Simulation summary

hafnon (hafnium orthosilicate), Hᵢ-Y_Hf associate, charge +1, spin 1/2, about C1 symmetry, nucleus: O with 1 Si at 1.60 Å and 2 Hf at 2.12 to 2.26 Å, 2.63 Å from the atom with the most spin | DFT-HSE06 | ¹⁷O isotropic hyperfine coupling constant: -1.51 MHz | anisotropic ¹⁷O hyperfine coupling constant b (A∥ = a + 2b): -6.46 MHz | spin density integrated over the atom's Voronoi cell: 0.035 electrons | Np↑ − Np↓ in the atom's PAW sphere: 0.032 electrons
O vacancy close to the interface between Al₂O₃ and the cation-terminated (001) surface of In₀.₅Ga₀.₅As, 0.0 Å into the amorphous Al2O3 from interface 2, the lower cation-terminated (001) face of In0.5Ga0.5As against Al2O3, total charge +1, reaction: H in the O vacancy → the vacancy + H on a nearby anion | r2SCAN + transition-state theory with a kT/h prefactor (remark: one path at one site in one model; the products have a lower arrangement; not checked against measurements) | log10(k_rev/s⁻¹) with zero-point energy correction at 125 °C: 7.0 | log10(k_rev/s⁻¹) with zero-point energy correction at 400 °C: 9.6
bare (0001)-oriented slab of hexagonal La₂O₃, surface O atom (bonded to 4 La; 0.7 Å below the adsorbate-free surface's top heavy atom) beside reacted SiHMe3 (split into C3H9Si (on O) and H (on La)), coverage = 0.83/nm2 | HSE06 ΔSCF on r2SCAN+rVV10 geometries (remark: its lab check passed, but had no case like this; other products may be lower; a little less sure, as it converged slowly) | O 1s BE (vs. E_vac of the adsorbate-free surface, one-point calibration to experiment): 533.08 eV
Si(100)-(2×1), with one OH and one H on each dimer, and every OH on the same side of the row, reaction O-H* + O-SiH2(NEt2)* → (O)2SiH2* + HNEt2 (later ligand exchange; following O-H* + SiH2(NEt2)2 → O-SiH2(NEt2)* + HNEt2; the grafted Si is bonded to one O of the surface), 1.18 nm² cell | HSE06-D3(BJ)//r2SCAN+rVV10 with a CCSD(T) cluster correction (remark: r2SCAN+rVV10 missed its lab check on barriers; may be largely strain) | activation energy: 0.86 eV | reverse activation energy relative to the adsorbed products: 1.05 eV
bare CoSi₂(111) slab whose topmost trilayer is Si–Co–Si, Co atom (bonded to 4 C and Co) of intact adsorbed Co2(CO)8, coverage = 0.91/nm2 | r2SCAN on r2SCAN+rVV10 geometries (remark: at best metastable, as a reacted form is lower) | ground-state QTAIM charge of Co: 0.54 e
GaMe3 adsorbed on TiN(111), with a full layer of F in the places of the next N, 1.08 intact molecules per nm² | vdW-DF2 (remark: not checked against measurements; an idealized termination) | E_ads (negative for stable adsorption): -0.46 eV
cubic yttria in Ia-3, no. 206, Zr_Y-Si_Y associate, charge +1, spin 1/2, on the Y site with 6 O at a mean 2.28 Å and the Y site with 6 O at a mean 2.28 Å, about C1 symmetry, nucleus: O with 1 Si at 1.66 Å, 2 Y at 2.49 to 2.66 Å and 1 Zr at 2.76 Å, 2.76 Å from the atom with the most spin | DFT-HSE06 (remark: this charge is never the stable one) | ¹⁷O isotropic hyperfine coupling constant: -39.2 MHz | anisotropic ¹⁷O hyperfine coupling constant b (A∥ = a + 2b): -2.25 MHz | ¹⁷O CQ: -4.10 MHz | ηQ: 0.36 | spin density integrated over the atom's Voronoi cell: 0.059 electrons | s-projected spin magnetization within the atom's PAW sphere: 0.004 electrons
cleavage of SiH₃CH₃* into SiH₂CH₃* + H* on a TaSi₂(10-12) slab terminated by Si and pre-covered by 7.9 CH₃O per nm², surface cell area 1.53 nm² | harmonic transition-state theory on rev-vdW-DF2 (remark: this method missed its lab check on clean surfaces' barriers; the surface itself rearranges; the layer rearranges into a lower form than its reference; an adsorbed state may be short-lived; it may split as it lands; the layer has a lower arrangement that the search missed; counts from the reactant's rearranged layer; the top may be too high, as its layer is in a higher form than the reactant's; the search may have missed a lower arrangement of the layer; may include a further rebuilding of the surface; the barrier may be far too high, as the top wasn't joined to the reactant; no saddle, as the path falls straight to the products) | base-10 logarithm of the forward reaction rate constant in s⁻¹ at 200 °C: 6.4 | base-10 logarithm of the forward reaction rate constant in s⁻¹ at 300 °C: 7.0 | base-10 logarithm of the forward reaction rate constant in s⁻¹ at 400 °C: 7.4
a-InGaZnO (In:Ga:Zn = 1:1:2), O atom (bonded to 2 In and 1 Ga; 3.06 Å from the defect) at interstitial H (charge -1; as H on metal; nearest metals Zn at 1.7 Å, In at 2.0 Å, In at 2.8 Å, Zn at 3.1 Å and Ga at 3.4 Å) | DFT-r2SCAN (remark: such values missed their lab check; a learned potential made the glass; usually not the lowest form at this charge) | ¹⁷O quadrupolar coupling constant C_Q: 5.15 MHz | asymmetry parameter η of the electric field gradient tensor: 0.73
orthorhombic Ni₂Si (dinickel silicide) in Pnma, no. 62, randomly distributed substitutional Ni on Si sites, 19% of Si sites or 6.2 defects per 100 total sites, initial magnetic moments parallel | r2SCAN on PBEsol geometries (remark: this functional tends to overestimate metals' moments) | electronic density of states at the Fermi energy, N(EF): 0.55 states/(eV atom)
bulk ZnTe (F-43m) in which 1.56% of the tellurium sites are occupied by nitrogen (impurity density 2.8×10²⁰ cm⁻³), ordered doping with neutral centers, lattice parameters constrained to undoped r2SCAN+rVV10 values, excluding spin-orbit coupling | LAK on r2SCAN geometries (remark: the same calculation in HSE06 missed its lab check) | optical bandgap increase with EF lowered rigidly in the undoped host bands to give the same hole count: 0.192 eV | optical hole mass with EF shifted rigidly in the undoped host bands to give the same hole count: 0.517 m₀ | bare plasma frequency ωp of the pristine host under rigid-band p-type doping to the same carrier density: 0.861 eV
4H-SiC in P63mc, Mg on Si's site next to P on C's site, 4H polytype, charge 0, spin 1/2, on the quasi-cubic site of C and the quasi-cubic site of Si, about Cs symmetry, nucleus: Si with 4 C at 1.87 to 1.91 Å, 1.88 Å from the atom with the most spin | DFT-HSE06 | spin density integrated over the atom's Voronoi cell: 0.008 electrons | s-projected spin magnetization within the atom's PAW sphere: -0.003 electrons | Np↑ − Np↓ in the atom's PAW sphere: -0.006 electrons | d contribution to the site's PAW-sphere spin magnetisation: 0.011 electrons
β-Si3N4(0001) with 6.0 Cl and 6.0 NH per nm², etch step (*N)2(*NH)SiCl + HF(g) → (*N)2SiClF + *NH2 (HF breaking the Si-N back bond (to *NH)), 1.50 nm² cell | r2SCAN+rVV10 (remark: one edge is a state of the slab's back) | calculated HOMO–LUMO gap of the thin slab before the step, including surface states: 4.57 eV
Ti(0001) with 3.4 Br per nm² on its terrace, etch step *TiBr3 + *Br → TiBr4(g) (the Ti is an adatom, and takes Br from the terrace), 1.19 nm² cell | r2SCAN+rVV10 (remark: not checked against measurements; r2SCAN+rVV10's magnetism here may be an artefact; the initial surface has a lower form) | reaction energy to the separated products: 5.77 eV | energy change of the surface reaction up to the adsorbed products, without desorption: -0.06 eV
amorphous GaZnO_x (Ga/Zn = 1/2), Ga atom (bonded to 4 O; 3.38 Å from the defect) at an O vacancy holding two H (charge 0; as two H on metals; the missing O was bonded to 2 Ga and 1 Zn; nearest metals Zn at 1.7 Å, Ga at 2.3 Å, Ga at 2.3 Å, Zn at 3.4 Å and Ga at 3.4 Å) | DFT-r2SCAN (remark: not checked against measurements; a learned potential made the glass; with the core hole its sign may differ) | Ga 1s binding energy shift in the initial-state approximation, relative to the Ga mean in the pristine film: -0.08 eV | initial-state contribution to the Ga 1s binding energy shift, referenced to the same atom with no defect present: 0.15 eV
breakdown of Hf(HBr)(NH₂)Br₂ already adsorbed on Hf/N-terminated HfN(100) into Hf(NH₂)Br₂* and HBr* | harmonic transition-state theory on RPBE//rev-vdW-DF2 (remark: a structure isn't fully relaxed; a bond is so stretched that an adsorbate may be little more than its pieces; freeing the products takes more than this barrier; the barrier may be far too high, as the path may not begin at the reactant's lowest pose; only an estimate, as no saddle converged; a reactant or product has no intact minimum) | base-10 logarithm of the forward reaction rate constant in s⁻¹ at 200 °C: 8.9 | base-10 logarithm of the forward reaction rate constant in s⁻¹ at 300 °C: 9.5 | base-10 logarithm of the forward reaction rate constant in s⁻¹ at 400 °C: 9.9
Cu (copper) in Fm-3m, no. 225, ordered alloy with Os substituting for 1 of 16 Cu atoms, neutral Cu₁₅Os cell of space group Im-3m, uniaxial tension along [110], other stress components relaxed | DFT-r2SCAN (remark: run without spin, though a magnetic state lies lower at the highest stress) | ε_trans along [001] at ε_axial = +10%: -12.2 %
(101) surface of α-cristobalite SiO₂ with a single-silanol density of 4.9 nm⁻², O atom (in C2H7O3Si; bonded to O and Si) of the adsorbed product of the step O-SiHMe2* + O3 → O-SiMe2(OOOH)* (earlier: SiH2Me2 binds at O-H and loses H as H2), coverage = 0.61/nm2 | r2SCAN on r2SCAN+rVV10 geometries (remark: the product may have lower forms) | ground-state QTAIM charge of O: -0.81 e | Bader charge of O with the core hole (hole charge included): -0.44 e | number of electrons gained by the adsorbate on core-hole formation from Bader analysis, which overestimates the charge transfer: 0.09
cubic NbN (niobium mononitride) in Fm-3m, no. 225, (110)[1-10] shear at a constant hydrostatic pressure of 8 GPa, other stress components relaxed, stress and strain relative to the hydrostatic state | DFT-r2SCAN (remark: in r2SCAN the structure is unstable, or nearly so, even before it's strained) | volume strain εV under 19.2% applied shear strain: 4.9 % | volume strain εV under 21% applied shear strain: 5.1 %
amorphous InZnO_x (In/Zn = 1/2), O atom (bonded to 4 Zn; 2.85 Å from the defect) at an O vacancy with one H 2.5 Å away (charge -1; as H on metal; the missing O was bonded to 1 In and 3 Zn; the metals nearest to the vacant site are In at 1.6 Å, Zn at 1.8 Å, Zn at 1.8 Å, Zn at 2.1 Å and In at 3.4 Å) | DFT-r2SCAN (remark: not checked against measurements; a learned potential made the glass; it may ionize in a larger cell; metals trap two of the electrons, and in HSE06 such forms are almost never as stable as charge +1; without the cell's charged background, about 0.2 eV higher per unit of positive charge; with the core hole its sign may differ) | O 1s binding energy shift in the initial-state approximation, relative to the O mean in the pristine film: -0.07 eV | initial-state contribution to the O 1s binding energy shift, referenced to the same atom with no defect present: -0.27 eV
H interstitial near the SiO₂/4H-SiC(11-20) interface, 4.3 Å inside a-SiO₂ from interface 1, coordinated by 1 O (q = +1) or 1 Si (q = -1) | DFT-HSE06 (remark: one site in one model; not converged with the cell's size; this method missed its lab check; includes rebonding) | 1D configuration coordinate offset ΔQ, charge states +1/-1: 12.3 amu^½ Å
α-aluminum oxide, Hg_Al, total spin moment of 2 μB in the +1 charge state and 1 μB in the 0 charge state | DFT-HSE06 (remark: such values missed their lab check) | E(q = +1, Req of q = 0) − E(q = +1, Req of q = +1): 0.96 eV | SHR in charge state +1, from the geometry of charge state 0: 20 | effective phonon frequency ħΩ for charge state +1 in the +1/0 configuration coordinate diagram: 34 meV | E(q = 0, Req of q = +1) − E(q = 0, Req of q = 0): 1.05 eV | SHR in charge state 0, from the geometry of charge state +1: 22 | effective phonon frequency ħΩ for charge state 0 in the +1/0 configuration coordinate diagram: 35 meV
pristine GaN(10-10), ordered monolayer of the carboxylic acid C7HF5O2 (R-COOH → RCOO* + H*, R = pentafluorophenyl, H* on a surface anion) | optB88-vdW on rev-vdW-DF2 geometries (remark: this kind of calculation missed its lab check) | coverage Γ of lowest E per molecule (tested at 2.43, 3.04 and 4.06): 3.04 molecules/nm²
Al(CH₃)₂Cl on Al/Rh-terminated RhAl(110) in the presence of preadsorbed fluorine (11.9 × 10¹⁴ atoms/cm²), surface cell area 1.01 nm² | rev-vdW-DF2 (remark: the surface itself rearranges; the layer rearranges into a higher form than its reference, and a lower one may exist; an adsorbed state may be short-lived; it may split as it lands; the layer has a lower arrangement that the search missed; may include a further rebuilding of the surface) | net charge of the adsorbed species by Bader analysis: 0.74 e | change in work function due to adsorption: -0.46 eV | highest adsorbate normal-mode frequency (harmonic approximation): 3020 cm⁻¹
Mo(CO)₂* dissociation to Mo(CO)* + CO* on Mo₅Si₃(110)-Si | r2SCAN+rVV10//rev-vdW-DF2 (remark: this method puts whole depositions too far uphill) | energy change of the surface reaction, each species adsorbed on its own: -0.03 eV
a-InGaZnO (In:Ga:Zn = 1:3:2), Ga atom (with a share of the trapped electrons; neighbours O at 1.92, 1.93 and 1.94 Å; nearest metal Zn at 2.56 Å; 1.55 Å from the defect) at an O vacancy (charge 0; the missing O was bonded to 2 Ga and 2 Zn; nearest metals Zn at 1.5 Å, Ga at 1.5 Å, Zn at 2.3 Å, Ga at 2.3 Å and Ga at 3.5 Å) | DFT-r2SCAN (remark: such values missed their lab check; a learned potential made the glass) | quadrupole interaction constant C_Q of the ⁷¹Ga nucleus: -16.9 MHz | asymmetry parameter η of the electric field gradient tensor: 0.79
second intermediate in the aqueous cleavage of the Si-H bond of Si(SiH3)3-H (a cluster model of silicon) by OH⁻, 2 further explicit waters, etchant at 1 mol/L, associative path; at this point: with the bond broken and a new group on the center | ωB97M-V/SMD//B3LYP-D4 | q_IAO(central Si): 0.53 e | IAO charge on the leaving H: -0.50 e | Wiberg bond index of the newly formed Si–O bond: 0.79
gas-phase abstraction Co(EtCp)2 + OH → Co(cyclo[C(CH2CH2)CHCHCHCH])(EtCp) + H2O | ωB97X-D3(BJ) (remark: a species has a lower, rearranged form) | reaction entropy change ΔS at 298 K and a pressure of 1 bar: 18.2 J/(mol K) | ΔZPE_rxn: -6.7 kJ mol⁻¹
the reaction SiH2I2* → SiHI2* + H* on Si-terminated C54-TiSi2(111) precovered with 3.7 N(CH3)2 per nm², 1.36 nm² cell | RPBE//rev-vdW-DF2 (remark: it may split as it lands; the reactant is unbound in this method, so this means little) | forward barrier Ea,fwd, referenced to the adsorbed reactant: 1.41 eV
gaseous SnCpCl3, name: trichloro(cyclopentadienyl)tin | G0W0@ωB97X-D3(BJ)//ωB97X-D3(BJ) (remark: not checked against measurements) | binding energy of the occupied level numbered 14 from the HOMO, degenerate sets counted once: 23.0 eV | binding energy of the occupied level numbered 15 from the HOMO, degenerate sets counted once: 24.8 eV | binding energy of the occupied level numbered 16 from the HOMO, degenerate sets counted once: 25.5 eV | binding energy of the occupied level numbered 17 from the HOMO, degenerate sets counted once: 27.2 eV
attack by H₂O₂, with retention of its O–O bond, that ruptures the Sc–O bond of a Sc(OH)₂(H₂O)-OSc(OH)₂(H₂O) cluster representing Sc₂O₃ in aqueous medium, with 3 extra explicit water molecules and 1 M etchant, route where the new group first attaches to the metal | PBE0-D3(BJ)/SMD//B3LYP-D4 (remark: this method missed its lab check; the metal has fewer neighbors than in many solids, so may react far more easily than its film; the metal may hold too few waters; ωB97M-V's barriers on metals are below measured ones; forms with a further bridge, which can be much lower, were left out) | maximum Gibbs energy rise from the reactants or any on- or off-path minimum to a later transition state at 25 °C: 41.3 kJ mol⁻¹ | log10 of the per-bond transition state theory rate in s⁻¹ at 25 °C in 1 M etchant: 5.6
lone niobium atom on a free-standing one-layer 1H-WS₂ membrane with a top-side S vacancy dimer, adatom arriving from the upper side, at its relaxed position | r2SCAN+rVV10 (remark: this method missed its lab check) | z − z_mid, with z_mid the mid-plane of the sheet: 1.94 Å